monoclinic Ca₃PdZn₈ (C2/m) by DFT-HSE06 (remark: doubtful: it includes the strain energy of another functional's geometry) => heat of formation -0.34 eV per atom
trigonal Ba₂Ag₆In (P-3m1) by mBEEF (remark: doubtful: it includes the strain energy of another functional's geometry) => heat of formation -0.26 eV per atom